First-principles data

According to r²SCAN, aluminum on an iridium site at a coherent twin boundary (CTB) on (111) in Ir (Fm-3m, no. 225) has a Bader charge on Al at the site closest to the fault plane of 2.31 e, a d$_{min}$(Al–X) at the site nearest the fault plane, X = any neighboring atom of 2.707 Å, a Bader charge on Al in the bulk-like region far from the fault of 2.32 e, a shortest interatomic distance to Al at a site far from the fault of 2.703 Å and a ΔV$_{rel}$ at a site remote from the fault plane of -0.7 Å3. According to r²SCAN on r²SCAN+rVV10 geometries, a surface Al atom (bonded to 6 Ni and 2 Al, and to N of the adsorbate; 0.2 Å above the adsorbate-free surface's top heavy atom; one of 2 alike) beside reacted SiH(NMe2)3 (split into C6H18N3Si (on Al and Ni) and H (on Ni)) on clean (110)-oriented NiAl surface (θ = 1.08 nm⁻²) (remark: other products may be lower) has a Q$_{Bader}$ of Al (ground state) of 1.75 e and a Bader charge on core-ionised Al, counting the hole's positive charge of 0.38 e.